HfNiSi2 (P4/nmm)
functional: PET-OMat-S (machine-learned potential)
elastic tensor component C44: 111.3 GPa
isotropic Poisson ratio (VRH): 0.245
polycrystalline longitudinal sound velocity: 5.604 km s⁻¹
shear sound speed (polycrystalline): 3.258 km s⁻¹
Debye temperature Θ_D from the average sound velocity: 437.1 K

TiTa2NbC4 (P4/mmm)
functional: PET-OMat-S (machine-learned potential)
elastic tensor component C44: 142.4 GPa
isotropic Poisson ratio (VRH): 0.248
polycrystalline longitudinal sound velocity: 7.133 km s⁻¹
shear sound speed (polycrystalline): 4.128 km s⁻¹
Debye temperature Θ_D from the average sound velocity: 612.4 K

Zr2SiGeO8 (I-4m2)
functional: r²SCAN
elastic tensor component C44: 97.79 GPa
isotropic Poisson ratio (VRH): 0.305
polycrystalline longitudinal sound velocity: 8.368 km s⁻¹
shear sound speed (polycrystalline): 4.429 km s⁻¹
Debye temperature Θ_D from the average sound velocity: 655.1 K

Ca2Ag (I4/mcm)
functional: PET-OMAD-S (machine-learned potential)
elastic tensor component C44: 15.68 GPa
isotropic Poisson ratio (VRH): 0.270
polycrystalline longitudinal sound velocity: 3.810 km s⁻¹
shear sound speed (polycrystalline): 2.138 km s⁻¹
Debye temperature Θ_D from the average sound velocity: 229.1 K

ScTiPd2 (P4/mmm)
functional: PET-OMat-S (machine-learned potential)
elastic tensor component C44: 43.36 GPa
isotropic Poisson ratio (VRH): 0.382
polycrystalline longitudinal sound velocity: 4.690 km s⁻¹
shear sound speed (polycrystalline): 2.049 km s⁻¹
Debye temperature Θ_D from the average sound velocity: 266.7 K

Sc2TeSe (P-6m2)
functional: PET-OMat-S (machine-learned potential)
elastic tensor component C44: 60.23 GPa
isotropic Poisson ratio (VRH): 0.285
polycrystalline longitudinal sound velocity: 4.632 km s⁻¹
shear sound speed (polycrystalline): 2.542 km s⁻¹
Debye temperature Θ_D from the average sound velocity: 295.7 K

InGaS2 (P6_3mc)
functional: PET-OMAD-S+D3(BJ) (machine-learned potential)
elastic tensor component C44: 13.88 GPa
isotropic Poisson ratio (VRH): 0.275

Co2PtPd (P4/nmm)
functional: EAM (force field)
elastic tensor component C44: 93.56 GPa
isotropic Poisson ratio (VRH): 0.363
polycrystalline longitudinal sound velocity: 4.586 km s⁻¹
shear sound speed (polycrystalline): 2.126 km s⁻¹
Debye temperature Θ_D from the average sound velocity: 303.9 K

Mg3RuPd2Ge3 (P-62m)
functional: PET-OMat-S (machine-learned potential)
elastic tensor component C44: 41.83 GPa
isotropic Poisson ratio (VRH): 0.326
polycrystalline longitudinal sound velocity: 4.733 km s⁻¹
shear sound speed (polycrystalline): 2.405 km s⁻¹
Debye temperature Θ_D from the average sound velocity: 315.8 K

Na2LiWO3F3 (R3)
functional: PBEsol
elastic tensor component C44: 25.20 GPa
maximum zone-centre vibrational frequency of the computational cell: 926.4 1/cm
isotropic Poisson ratio (VRH): 0.283
polycrystalline longitudinal sound velocity: 4.323 km s⁻¹
shear sound speed (polycrystalline): 2.379 km s⁻¹
Debye temperature Θ_D from the average sound velocity: 339.9 K

Fe4NiAl5 (P4/mmm)
functional: r²SCAN
remark: doubtful: it relaxed to a cell whose proportions differ from the given one's by over 8%
elastic tensor component C44: 90.98 GPa
largest local magnetic moment (spin contribution): 2.053 μB

Y3NiIn2Ga3 (P-62m)
functional: MACE-MPA-0 (machine-learned potential)
elastic tensor component C44: 55.67 GPa
isotropic Poisson ratio (VRH): 0.304
polycrystalline longitudinal sound velocity: 4.125 km s⁻¹
shear sound speed (polycrystalline): 2.190 km s⁻¹
Debye temperature Θ_D from the average sound velocity: 261.0 K